{"compound": "double perovskite Sr2CoWO6", "space_group": "I4/m", "system": "(1 0 0)-oriented surface, 8.3 Å film", "method": "r2SCAN meta-GGA", "remark": "not the ground state", "surface energy σ [J/m^2]": 1.23}
{"compound": "SrCu4Sn2", "space_group": "I4/mcm", "system": "(1 0 1)-oriented surface, 11.2 Å film", "method": "rev-vdW-DF2", "remark": "doubtful: it includes the strain energy of another functional's geometry", "surface energy σ [J/m^2]": 0.92}
{"compound": "GeSi3C3Sn", "space_group": "Amm2", "method": "r2SCAN meta-GGA", "unit-cell edge length a [Å]": 3.337, "unit cell dimension b [Å]": 6.883, "cell parameter along the c axis [Å]": 9.761, "crystal density [g/cc]": 4.616, "mean distance to the closest neighbouring atom [Å]": 1.974, "closest atom–atom distance [Å]": 1.884}
{"compound": "CaAg2Ga2", "space_group": "I4/mmm", "system": "Cd_Ga defect, 1 in 18", "method": "r2SCAN meta-GGA", "ΔE_sub [eV]": 0.48}